Computed values

c-boron arsenide, Hf_{B} defect, net charge -1, off-centre Hf in the optimised geometry, akin to an interstitial with an adjacent vacancy by DFT-HSE06 (remark: rough, as its electronic state depends on the k-points) -> distance from Hf to B (the nearest B among the neighbors of Hf and of its starting site) 2.16 Å, distance from Hf to B (the 2nd nearest B among the neighbors of Hf and of its starting site) 2.29 Å, distance from Hf to B (the 3rd nearest B among the neighbors of Hf and of its starting site) 2.31 Å, distance from Hf to As (the 2 nearest As among the neighbors of Hf and of its starting site) 2.47 Å, distance from Hf to As (the 3rd nearest As among the neighbors of Hf and of its starting site) 2.49 Å, distance from Hf to As (the 4th nearest As among the neighbors of Hf and of its starting site) 2.60 Å